Calculated properties

r2SCAN ΔSCF on r2SCAN+rVV10 geometries run on hydroxylated (001) face of anatase-phase TiO2 bearing 4.7 terminal OH groups per square nanometer, C atom (in C3H6O; bonded to O and 2 C, and to O of the surface) of reacted acetone (turned into C3H7O2 (with OH from the slab, on Ti)), coverage 0.78 per nm² (remark: not checked against measurements; the real surface's full reconstruction is left out; other products may be lower) finished: core-level C 1s binding-energy shift (relative to C bonded to O and 2 C in gaseous acetone) = -0.23 eV, initial-state part of the C 1s shift (relative to C bonded to O and 2 C in gaseous acetone) = 1.59 eV, final-state (screening) part of the C 1s shift (relative to C bonded to O and 2 C in gaseous acetone) = -1.82 eV
r2SCAN ΔSCF on r2SCAN+rVV10 geometries run on fluorinated (-111) face of monoclinic-phase HfO2 carrying 18.3 fluorine atoms per square nanometer, C atom (bonded to 3 H and C; 1.4 Å above the adsorbate-free surface's top heavy atom) of intact adsorbed ZnEt2, coverage 0.76 per nm² (remark: not checked against measurements; the surface is metastable, as it has a lower form; a bond of the surface opens) finished: shift in C 1s core-electron binding energy from that of C bonded to 3 H and C in gas-phase ZnEt2 = -0.09 eV, initial-state part of the C 1s shift (relative to C bonded to 3 H and C in gaseous ZnEt2) = 0.98 eV, final-state (screening) part of the C 1s shift relative to C bonded to 3 H and C in gaseous ZnEt2 = -1.07 eV
PBEsol ΔSCF on r2SCAN+rVV10 geometries run on silanol-terminated SiO2 (α-cristobalite, (101) face) with 4.9 single ≡Si–OH sites per nm², C atom (in C8H17CoN2; bonded to 3 H and C; C-C 1.50 Å) of the adsorbed product of the step O-H* + Co(iPr-amd)2 → O-Co(iPr-amd)* + HiPr-amd (iPr-amd = N,N'-diisopropylacetamidinato), coverage 0.61 per nm² (remark: not checked against measurements; the product may have lower forms) finished: C 1s core-level shift with respect to C bound to 4 H atoms in gaseous CH4 = 0.06 eV
RPBE ΔSCF on r2SCAN+rVV10 geometries run on bare Mo(110) slab, C atom (bonded to N and 3 C; one of 2 alike) of intact adsorbed Mo(NtBu)2(NMe2)2, coverage 0.65 per nm² (remark: not checked against measurements; at best metastable, as a reacted form is lower) finished: core-level C 1s binding-energy shift (relative to C bonded to N and 3 C in gaseous Mo(NtBu)2(NMe2)2, after adding the adsorbate-free surface's work function) = -0.43 eV